quadruple perovskite calcium copper ruthenate by r2SCAN → highest NQR line (O) 1.57 MHz
NaBa2OsO6 [Fm-3m] by r2SCAN → highest NQR line (O) 0.418 MHz
Al2Pt2MgY [P-3m1] by r2SCAN → highest NQR line (Al) 3.36 MHz
NaSnSb [P63mc] by r²SCAN+rVV10 → highest NQR line (Sb) 32.8 MHz
Cs2NaHoCl6 [Fm-3m] by r²SCAN+rVV10 → highest NQR line (Cl) 3.20 MHz
Ra2TlSbO6 [Fm-3m] by r2SCAN → highest NQR line (O) 2.42 MHz
Ba2InSnO6 [Fm-3m] by r2SCAN → highest NQR line (O) 1.25 MHz
RuBiBa2O6 [Fm-3m] by r2SCAN → highest NQR line (O) 1.46 MHz
Li2TlSbBr6 [R-3] by r²SCAN+rVV10 → highest NQR line (Sb) 2.73 MHz, field gradient Vzz (Br) 21.3 ×10²¹ V/m², field gradient's asymmetry (Br) 0.17, quadrupole coupling size (Br) 159 MHz, highest NQR line (Br) 79.9 MHz
Cs2NaMoBr6 [Fm-3m] by r²SCAN+U+rVV10 → highest NQR line (Br) 91.1 MHz
SnLiS2 [R-3m] by r2SCAN → highest NQR line (S) 1.28 MHz
Rh4SrAs12 [Im-3] by r2SCAN → highest NQR line (As) 44.9 MHz
PtCeBa2O6 [Fm-3m] by r2SCAN → highest NQR line (O) 1.81 MHz
InScBa2O6 [Fm-3m] by r2SCAN → highest NQR line (O) 0.414 MHz
Yb2ScNbO6 [Fm-3m] by r2SCAN → highest NQR line (O) 0.461 MHz
CoNaRb2H6 [Fm-3m] by r2SCAN → highest NQR line (H) 0.052 MHz